Computed values

1. Cl/AlN(10-10) with 13.0 Cl atoms nm⁻² adsorbed on the originally clean surface, 0.93 nm² surface cell: r²SCAN+rVV10 (remark: a rebuilt layer, which a real surface needn't reach) number of broken back bonds per cell 9
2. Br-adsorbed Rh(111) (θ = 16.1 Br/nm², initially adsorbate-free surface), 0.75 nm² surface cell: r²SCAN+rVV10 (remark: a rebuilt layer, which a real surface needn't reach; r2SCAN+rVV10's magnetism here may be an artefact) number of broken back bonds per cell 17
3. 4H-SiC(000-1):H (one H per top C atom) following adsorption of 3.1 HF per square nanometre, 0.98 nm² surface cell: r²SCAN+rVV10 (remark: a rebuilt layer, which a real surface needn't reach; on the hexagonally stacked one of this polytype's two terraces) number of broken back bonds per cell 3
4. tetragonal SrTiO<sub>3</sub>(001) with a TiO<sub>2</sub> top layer, originally bare, after O-to-F substitution of 7.4 O per nm² at 2 F per replaced O, 1.21 nm² surface cell: r²SCAN+rVV10 (remark: a rebuilt layer, which a real surface needn't reach; the slab may be too thin) number of broken back bonds per cell 16
5. fluorinated bixbyite Y<sub>2</sub>O<sub>3</sub>(111) slab with 3.1 F_bridge per nm² plus 0.5 adsorbed HF per nm², 1.94 nm² surface cell: r²SCAN+rVV10 number of broken back bonds per cell 0
6. Cl-adsorbed Ir(100) (θ = 0.9 Cl/nm², initially adsorbate-free surface), 1.18 nm² surface cell: r²SCAN+rVV10 number of broken back bonds per cell 0
7. initially bare Si-Co-Si-trilayer-terminated CoSi<sub>2</sub>(111) after adsorption of 16.4 S per nm², 1.10 nm² surface cell: r²SCAN+rVV10 (remark: a rebuilt layer, which a real surface needn't reach) number of broken back bonds per cell 20
8. initially bare amorphous Al2O3, after replacing 0.9 O per nm² by S, 1.11 nm² cell: r²SCAN+rVV10 (remark: one patch of a glass that a learned potential made) number of broken back bonds per cell 0
9. rearranged a-Si<sub>3</sub>N<sub>4</sub> with F and NH, loaded with 5.2 adsorbed HF per nm², 1.16 nm² surface cell: r²SCAN+rVV10 (remark: a rebuilt layer, which a real surface needn't reach; one patch of a glass that a learned potential made) number of broken back bonds per cell 9
10. initially bare Mo(211), after adsorbing 8.3 Br per nm², 0.97 nm² cell: r²SCAN+rVV10 (remark: r2SCAN+rVV10's magnetism here may be an artefact) number of broken back bonds per cell 0
11. silicon (111) surface, initially bare with a (2×2) adatom and rest-atom structure, with 1.3 × 10¹⁴ Cl atoms/cm² adsorbed, 1.53 nm² surface cell: r²SCAN+rVV10 number of broken back bonds per cell 0
12. GaN(10-10) with one NH<sub>2</sub> on each top Ga and one H on each top N, after adsorption of 1.0 HF per nm², 0.99 nm² surface cell: r²SCAN+rVV10 number of broken back bonds per cell 0
13. O-adsorbed Pd(111) (θ = 3.8 O/nm², initially adsorbate-free surface), 0.79 nm² surface cell: r²SCAN+rVV10 (remark: its electronic state is in doubt; r2SCAN+rVV10's magnetism here may be an artefact) number of broken back bonds per cell 0